Calculated properties

low-density non-crystalline InGaZnO₄ (mass density 4.75 g/cm³), In atom (neighbours O at 1.99, 2.03, 2.07 and 2.15 Å; nearest metal Ga at 2.90 Å; 4.58 Å from the defect) at an O vacancy (charge +1; the missing O was bonded to 1 In, 1 Ga and 1 Zn; nearest metals Zn at 1.9 Å, In at 2.1 Å, Ga at 2.1 Å, Ga at 3.1 Å and Zn at 3.7 Å)
functional: LAK on r2SCAN geometries
remark: a learned potential made the glass; this form is never the stable one in HSE06
local s spin magnetization inside the PAW sphere: 0.001 electrons
α minus β p-electron population in the atom's PAW sphere: 0.001 electrons
d spin density integrated over the atom's PAW sphere: 0.001 electrons